First-principles data

Task: estimate the MACE-MPA-0 (machine-learned potential) result for m-hafnium oxide (-2.25% biaxial strain in the (001) plane, other dimensions held).
Answer: energy relative to the unstrained cell 20.09 meV/atom and mean in-plane stress, positive in tension -12.60 GPa

Q: What does PBE give for gamma-magnesium orthosilicate?
A: The mean electron mass is 0.39 electron masses.